Cu3Sb2 (Ibam, No. 72) was studied in r²SCAN, where its plasma frequency equals 6.50 eV, its root-mean-square Fermi velocity equals 8.74 ×10⁵ m/s, its ρ·λ equals 10.5 ×10⁻¹⁶ Ω m², its plasma frequency along the direction where it is lowest equals 5.81 eV, its plasma frequency along the direction where it is highest equals 7.19 eV and its resistivity–mean free path product along the best axis equals 8.83 ×10⁻¹⁶ Ω m².
Within r2SCAN+rVV10, Nb2PtSe4S2 (C2/m) is found to have a plasma frequency of 2.30 eV, a root-mean-square Fermi velocity of 5.51 ×10⁵ m/s, a ρ·λ of 54.9 ×10⁻¹⁶ Ω m², a plasma frequency along the direction where it is lowest of 0.41 eV, a plasma frequency along the direction where it is highest of 3.81 eV and a resistivity–mean free path product along the best axis of 21.2 ×10⁻¹⁶ Ω m².
Within r²SCAN, FeCo3Ga2 (P-3m1, No. 164) is found to have a plasma frequency of 3.63 eV, a root-mean-square Fermi velocity of 4.95 ×10⁵ m/s, a ρ·λ of 19.4 ×10⁻¹⁶ Ω m², a plasma frequency along the direction where it is lowest of 0.31 eV, a plasma frequency along the direction where it is highest of 4.44 eV and a resistivity–mean free path product along the best axis of 13.0 ×10⁻¹⁶ Ω m².
Ca3YPd4 (P4/mmm, No. 123) was studied in r²SCAN, where its plasma frequency equals 4.81 eV, its root-mean-square Fermi velocity equals 7.78 ×10⁵ m/s, its ρ·λ equals 17.6 ×10⁻¹⁶ Ω m², its plasma frequency along the direction where it is lowest equals 4.50 eV, its plasma frequency along the direction where it is highest equals 4.95 eV and its resistivity–mean free path product along the best axis equals 16.0 ×10⁻¹⁶ Ω m².
TiPd5In4 (P4/mmm, No. 123) was studied in r²SCAN, where its plasma frequency equals 4.66 eV, its root-mean-square Fermi velocity equals 5.88 ×10⁵ m/s, its ρ·λ equals 15.0 ×10⁻¹⁶ Ω m², its plasma frequency along the direction where it is lowest equals 2.30 eV, its plasma frequency along the direction where it is highest equals 5.47 eV and its resistivity–mean free path product along the best axis equals 10.9 ×10⁻¹⁶ Ω m².
YAg2Al2 (P4/nmm, No. 129) was studied in r²SCAN, where its plasma frequency equals 5.70 eV, its root-mean-square Fermi velocity equals 7.34 ×10⁵ m/s, its ρ·λ equals 11.6 ×10⁻¹⁶ Ω m², its plasma frequency along the direction where it is lowest equals 5.37 eV, its plasma frequency along the direction where it is highest equals 5.85 eV and its resistivity–mean free path product along the best axis equals 10.7 ×10⁻¹⁶ Ω m².
Within r²SCAN, Mg2Zr2NiPtZn2 (P-4m2, No. 115) is found to have a plasma frequency of 3.13 eV, a root-mean-square Fermi velocity of 3.53 ×10⁵ m/s, a ρ·λ of 20.0 ×10⁻¹⁶ Ω m², a plasma frequency along the direction where it is lowest of 3.13 eV, a plasma frequency along the direction where it is highest of 3.14 eV and a resistivity–mean free path product along the best axis of 19.1 ×10⁻¹⁶ Ω m².
Ba4GaO (Pmn2_1, No. 31) was studied in r²SCAN, where its plasma frequency equals 1.56 eV, its root-mean-square Fermi velocity equals 2.56 ×10⁵ m/s, its ρ·λ equals 58.4 ×10⁻¹⁶ Ω m², its plasma frequency along the direction where it is lowest equals 1.27 eV, its plasma frequency along the direction where it is highest equals 1.71 eV and its resistivity–mean free path product along the best axis equals 47.0 ×10⁻¹⁶ Ω m².
LaRhAl11 (C2/m) was studied in r²SCAN, where its plasma frequency equals 5.40 eV, its root-mean-square Fermi velocity equals 7.15 ×10⁵ m/s, its ρ·λ equals 13.1 ×10⁻¹⁶ Ω m², its plasma frequency along the direction where it is lowest equals 4.25 eV, its plasma frequency along the direction where it is highest equals 6.38 eV and its resistivity–mean free path product along the best axis equals 9.81 ×10⁻¹⁶ Ω m².
Fe4NiRh (C2/m, No. 12) was studied in r²SCAN, where its plasma frequency equals 5.69 eV, its root-mean-square Fermi velocity equals 4.30 ×10⁵ m/s, its ρ·λ equals 9.16 ×10⁻¹⁶ Ω m², its plasma frequency along the direction where it is lowest equals 5.53 eV, its plasma frequency along the direction where it is highest equals 5.96 eV and its resistivity–mean free path product along the best axis equals 7.97 ×10⁻¹⁶ Ω m².
Sr2MgPt4Si3 (P-4m2, No. 115) was studied in r²SCAN, where its plasma frequency equals 4.27 eV, its root-mean-square Fermi velocity equals 4.88 ×10⁵ m/s, its ρ·λ equals 14.4 ×10⁻¹⁶ Ω m², its plasma frequency along the direction where it is lowest equals 3.37 eV, its plasma frequency along the direction where it is highest equals 4.66 eV and its resistivity–mean free path product along the best axis equals 12.3 ×10⁻¹⁶ Ω m².
Au2CuSi (Imm2) was studied in r²SCAN, where its plasma frequency equals 5.14 eV, its root-mean-square Fermi velocity equals 8.07 ×10⁵ m/s, its ρ·λ equals 15.9 ×10⁻¹⁶ Ω m², its plasma frequency along the direction where it is lowest equals 4.33 eV, its plasma frequency along the direction where it is highest equals 6.23 eV and its resistivity–mean free path product along the best axis equals 11.3 ×10⁻¹⁶ Ω m².
Within r²SCAN, Nb2AuC (R3m) is found to have a plasma frequency of 4.86 eV, a root-mean-square Fermi velocity of 4.42 ×10⁵ m/s, a ρ·λ of 9.79 ×10⁻¹⁶ Ω m², a plasma frequency along the direction where it is lowest of 4.47 eV, a plasma frequency along the direction where it is highest of 5.04 eV and a resistivity–mean free path product along the best axis of 9.00 ×10⁻¹⁶ Ω m².
Within r²SCAN, NiIn3 (Cmcm, No. 63) is found to have a plasma frequency of 5.56 eV, a root-mean-square Fermi velocity of 8.73 ×10⁵ m/s, a ρ·λ of 14.8 ×10⁻¹⁶ Ω m², a plasma frequency along the direction where it is lowest of 5.15 eV, a plasma frequency along the direction where it is highest of 6.00 eV and a resistivity–mean free path product along the best axis of 12.6 ×10⁻¹⁶ Ω m².
Within r²SCAN, LaNi6Zn6 (Immm, No. 71) is found to have a plasma frequency of 3.53 eV, a root-mean-square Fermi velocity of 3.68 ×10⁵ m/s, a ρ·λ of 15.8 ×10⁻¹⁶ Ω m², a plasma frequency along the direction where it is lowest of 2.55 eV, a plasma frequency along the direction where it is highest of 4.66 eV and a resistivity–mean free path product along the best axis of 9.90 ×10⁻¹⁶ Ω m².
CoNi2Pd (P4/mmm, No. 123) was studied in r²SCAN, where its plasma frequency equals 6.63 eV, its root-mean-square Fermi velocity equals 4.72 ×10⁵ m/s, its ρ·λ equals 6.49 ×10⁻¹⁶ Ω m², its plasma frequency along the direction where it is lowest equals 6.07 eV, its plasma frequency along the direction where it is highest equals 6.89 eV and its resistivity–mean free path product along the best axis equals 5.64 ×10⁻¹⁶ Ω m².
Within r2SCAN+rVV10, Sr2Eu2Bi2O (I4/mmm) is found to have a plasma frequency of 0.41 eV, a root-mean-square Fermi velocity of 1.93 ×10⁵ m/s, a ρ·λ of 609 ×10⁻¹⁶ Ω m², a plasma frequency along the direction where it is lowest of 0.29 eV, a plasma frequency along the direction where it is highest of 0.45 eV and a resistivity–mean free path product along the best axis of 499 ×10⁻¹⁶ Ω m².
Sr5In4 (C2/m, No. 12) was studied in r²SCAN, where its plasma frequency equals 2.18 eV, its root-mean-square Fermi velocity equals 3.09 ×10⁵ m/s, its ρ·λ equals 34.6 ×10⁻¹⁶ Ω m², its plasma frequency along the direction where it is lowest equals 1.56 eV, its plasma frequency along the direction where it is highest equals 2.79 eV and its resistivity–mean free path product along the best axis equals 21.7 ×10⁻¹⁶ Ω m².
La2AgZn4In3 (P-4m2) was studied in r²SCAN, where its plasma frequency equals 4.42 eV, its root-mean-square Fermi velocity equals 6.81 ×10⁵ m/s, its ρ·λ equals 17.9 ×10⁻¹⁶ Ω m², its plasma frequency along the direction where it is lowest equals 4.11 eV, its plasma frequency along the direction where it is highest equals 4.57 eV and its resistivity–mean free path product along the best axis equals 16.0 ×10⁻¹⁶ Ω m².
Y3Sc3CuTe2 (P-62m, No. 189) was studied in r²SCAN, where its plasma frequency equals 2.22 eV, its root-mean-square Fermi velocity equals 2.12 ×10⁵ m/s, its ρ·λ equals 23.6 ×10⁻¹⁶ Ω m², its plasma frequency along the direction where it is lowest equals 1.38 eV, its plasma frequency along the direction where it is highest equals 3.31 eV and its resistivity–mean free path product along the best axis equals 11.0 ×10⁻¹⁶ Ω m².
Within r²SCAN, Ca5Pt2Au2 (Cmce, No. 64) is found to have a plasma frequency of 2.84 eV, a root-mean-square Fermi velocity of 3.95 ×10⁵ m/s, a ρ·λ of 26.7 ×10⁻¹⁶ Ω m², a plasma frequency along the direction where it is lowest of 2.74 eV, a plasma frequency along the direction where it is highest of 2.97 eV and a resistivity–mean free path product along the best axis of 24.3 ×10⁻¹⁶ Ω m².
TiNbNi (Fddd, No. 70) was studied in r²SCAN, where its plasma frequency equals 2.51 eV, its root-mean-square Fermi velocity equals 1.97 ×10⁵ m/s, its ρ·λ equals 16.9 ×10⁻¹⁶ Ω m², its plasma frequency along the direction where it is lowest equals 2.20 eV, its plasma frequency along the direction where it is highest equals 2.75 eV and its resistivity–mean free path product along the best axis equals 14.8 ×10⁻¹⁶ Ω m².
Mg3Co2P2 (Cmcm) was studied in r²SCAN, where its plasma frequency equals 4.10 eV, its root-mean-square Fermi velocity equals 5.56 ×10⁵ m/s, its ρ·λ equals 17.6 ×10⁻¹⁶ Ω m², its plasma frequency along the direction where it is lowest equals 1.87 eV, its plasma frequency along the direction where it is highest equals 6.48 eV and its resistivity–mean free path product along the best axis equals 7.58 ×10⁻¹⁶ Ω m².
Sc4CCl5 (C2/m, No. 12) was studied in r²SCAN, where its plasma frequency equals 2.02 eV, its root-mean-square Fermi velocity equals 2.74 ×10⁵ m/s, its ρ·λ equals 38.0 ×10⁻¹⁶ Ω m², its plasma frequency along the direction where it is lowest equals 0.65 eV, its plasma frequency along the direction where it is highest equals 3.34 eV and its resistivity–mean free path product along the best axis equals 14.9 ×10⁻¹⁶ Ω m².
Within r²SCAN, TaCoAu (Cmcm, No. 63) is found to have a plasma frequency of 2.80 eV, a root-mean-square Fermi velocity of 3.58 ×10⁵ m/s, a ρ·λ of 23.8 ×10⁻¹⁶ Ω m², a plasma frequency along the direction where it is lowest of 1.94 eV, a plasma frequency along the direction where it is highest of 3.21 eV and a resistivity–mean free path product along the best axis of 17.9 ×10⁻¹⁶ Ω m².
BaLaAg10 (Pmmm, No. 47) was studied in r²SCAN, where its plasma frequency equals 4.21 eV, its root-mean-square Fermi velocity equals 5.60 ×10⁵ m/s, its ρ·λ equals 17.6 ×10⁻¹⁶ Ω m², its plasma frequency along the direction where it is lowest equals 3.01 eV, its plasma frequency along the direction where it is highest equals 5.87 eV and its resistivity–mean free path product along the best axis equals 10.2 ×10⁻¹⁶ Ω m².
Within r2SCAN+U, W5O11(PO4)2 (P21) is found to have a plasma frequency of 2.38 eV, a root-mean-square Fermi velocity of 6.95 ×10⁵ m/s, a ρ·λ of 61.6 ×10⁻¹⁶ Ω m², a plasma frequency along the direction where it is lowest of 0.03 eV, a plasma frequency along the direction where it is highest of 3.08 eV and a resistivity–mean free path product along the best axis of 36.5 ×10⁻¹⁶ Ω m².
Within r²SCAN, Mg4PdPt (C2/m) is found to have a plasma frequency of 6.62 eV, a root-mean-square Fermi velocity of 9.52 ×10⁵ m/s, a ρ·λ of 11.1 ×10⁻¹⁶ Ω m², a plasma frequency along the direction where it is lowest of 6.45 eV, a plasma frequency along the direction where it is highest of 6.78 eV and a resistivity–mean free path product along the best axis of 10.5 ×10⁻¹⁶ Ω m².
Within r²SCAN, Nb3VIr4 (P2/m) is found to have a plasma frequency of 6.10 eV, a root-mean-square Fermi velocity of 5.57 ×10⁵ m/s, a ρ·λ of 8.16 ×10⁻¹⁶ Ω m², a plasma frequency along the direction where it is lowest of 5.22 eV, a plasma frequency along the direction where it is highest of 6.75 eV and a resistivity–mean free path product along the best axis of 6.26 ×10⁻¹⁶ Ω m².
Within r²SCAN, Y2FeIrGa4 (Amm2) is found to have a plasma frequency of 2.93 eV, a root-mean-square Fermi velocity of 3.39 ×10⁵ m/s, a ρ·λ of 21.5 ×10⁻¹⁶ Ω m², a plasma frequency along the direction where it is lowest of 1.89 eV, a plasma frequency along the direction where it is highest of 3.59 eV and a resistivity–mean free path product along the best axis of 14.3 ×10⁻¹⁶ Ω m².
BaAg2Sn (R-3m) was studied in r²SCAN, where its plasma frequency equals 4.03 eV, its root-mean-square Fermi velocity equals 7.76 ×10⁵ m/s, its ρ·λ equals 24.4 ×10⁻¹⁶ Ω m², its plasma frequency along the direction where it is lowest equals 2.23 eV, its plasma frequency along the direction where it is highest equals 4.68 eV and its resistivity–mean free path product along the best axis equals 18.8 ×10⁻¹⁶ Ω m².
MgCo2Si (P4/mmm, No. 123) was studied in r²SCAN, where its plasma frequency equals 4.04 eV, its root-mean-square Fermi velocity equals 5.69 ×10⁵ m/s, its ρ·λ equals 19.3 ×10⁻¹⁶ Ω m², its plasma frequency along the direction where it is lowest equals 3.88 eV, its plasma frequency along the direction where it is highest equals 4.11 eV and its resistivity–mean free path product along the best axis equals 18.6 ×10⁻¹⁶ Ω m².